{"compound": "Ca2Pd2Cu", "space_group": "Fdd2", "method": "SevenNet-0 (machine-learned potential)", "lowest zone-centre optic mode frequency (negative when imaginary) [cm^-1]": 58.02}